DFT results

compound; space group; system; method; result
Hf4TiZn5; P4/mmm; -; PBEsol; mean atomic volume 16.8 Å3/atom
BeCdSe2; P-4m2; -; LDA; "calculated widest band gap in the vicinity of the Fermi level 1.284 eV; calculated gap between the highest occupied and lowest unoccupied levels 1.284 eV"
L12 CrPt3; No. 221; Au substitutional on Cr, 1 in 8; PBEsol; "DOS within ~0.4 eV of EF 1.093 states/eV per atom; near-EF spin polarization 53.27 %; total spin moment ms of the cell 17.21 μB; highest spin moment of any atom 2.748 μB"
Sr2InTaO6; C2/m; neutral Sr vacancy, 30-atom cell; r2SCAN; "total spin moment ms of the cell 2 μB; highest spin moment of any atom 0.361 μB"